Calculated properties

amorphous indium gallium oxide with an atomic In:Ga ratio of 1:5, hydroxyl's H at interstitial H (charge -1; with two electrons trapped on metals) by r²SCAN (remark: such values missed their lab check, which had only other elements; a learned potential made the glass; some sites may ionize in a larger cell; some sites aren't minima in HSE06; most sites include a lasting rearrangement of the glass; most sites are probably less stable than at charge +1) → size of the quadrupole coupling C_Q of ²H (mean over the 12 sites where its O is bonded to 1 In and 1 Ga) 0.245 MHz, size of the quadrupole coupling C_Q of ²H (mean over the 3 sites where its O is bonded to 1 In and 2 Ga) 0.282 MHz